When La3GaO6 in Cmc21 (at 12 GPa) is calculated with hybrid DFT (HSE06), the theoretical band gap is 5.8 eV.

We ran PBEsol0+SOC on ZnHg2MgS4 in I-42m, no. 121 and found that its theoretical band gap is 2.5 eV.

When HfTlCsF6 in P312, no. 149 is calculated with hybrid DFT (HSE06), the theoretical band gap is 6.2 eV.

We ran hybrid DFT (HSE06) on Zr2AuAg in Pmm2 (on the lattice of Zr2AuZn) and found that its theoretical band gap is 0.0 eV.